First-principles data

Calculations on orthorhombic indium aluminum nitride (InAl2N3) (#36) with PET-OMAD-S (machine-learned potential) yield a polycrystalline shear modulus in the Voigt-Reuss-Hill approximation of 90.91 GPa, a Hill-averaged Young's modulus of 232.1 GPa, a VRH Poisson's ratio of 0.276, a Vickers hardness (empirical model) of 13.73 GPa, a polycrystalline P-wave velocity of 7.747 km s⁻¹ and an aggregate shear-wave velocity V_S of 4.306 km s⁻¹. With Hartree-Fock, we obtain for tetragonal silver zinc gallium selenide (AgZn2GaSe4) (#121) (uniaxially strained by +2.4% along [110], zero transverse strain) a total energy per atom referenced to zero strain of 4.024 meV per atom and a tension-positive uniaxial stress of 2.008 GPa. Calculations on zinc-blende BeTe with PET-OMAD-S (machine-learned potential) yield an average volume per atom of 22 Å³ per atom. Calculations on monoclinic Ba2N2H (#15) (biaxially strained by +2% in the (001) plane) with DFT-r2SCAN (remark: without LO-TO splitting) yield a highest Γ-point phonon frequency of 1303 cm-1.